(110)-oriented tetragonal Fe₄Ni surface (#87), 13.5 Å film
functional: DFT-PBE
magnetization M: 2.31 μ_B/atom

(110)-oriented tetragonal MnFePdNi surface (#99), 3.8 Å film
functional: optB88-vdW
magnetization M: 2.01 μ_B/atom

CdI2-type FeI₂, two-dimensional (2D) nanosheet, 2 layers
functional: rev-vdW-DF2
remark: not the ground state
magnetization M: 1.33 μ_B/atom

orthorhombic CrGe₂Se₂S (#71)
functional: DFT-PBEsol
magnetization M: 0.67 μ_B/atom